[DD-r2SCANH with spin-orbit coupling] barium hexafluoroplatinate (R-3, #148): calculated band gap = 7.15 eV
[HSE06] MoMn2MgO6 (R3, #146): calculated band gap = 1.74 eV
[BEEF-vdW] SnPd3 (Pm-3m, #221): calculated band gap = 0.00 eV
[r2SCAN] Hg4Cr3Cs3Sb5 (Amm2, #38): calculated band gap = 0.00 eV